DFT results

Compound; Case; Functional; Remark; Result
antipolar orthorhombic Pbca Hf₀.₅Zr₀.₅O₂; in-plane cell vectors of the polar phase's (111) plane scaled by -3% biaxial strain, own orientation of lowest energy, one special quasi-random Hf₁₆Zr₁₆O₆₄ cell; r2SCAN; not checked against measurements; energy relative to the polar Pca21 film -22.8 meV per formula unit
an extra Al atom in fluorosilicate glass (SiOF) with 7% F; charge 0, mean over cells; r2SCAN; the glass is a bond-switching model; "Bader charge of Al (at the start of migration) 2.60 e; net spin moment (at the start of migration) 1 μB; distance from Al to its nearest atom (at the start of migration) 1.68 Å; strain energy of the glass (at the start of migration) 12.22 eV"